With HSE06@PBE, we obtain for the (100) surface of SiGeC2 (space group P-4m2) (11.0 Å film, hydrogen-capped) a calculated lowest direct bandgap of 2.892 eV.